Computed values

Sr2ZrTiO6 in Fm-3m, No. 225 | rigid-ion Morse (force field) | volume: 13.1 Å³/atom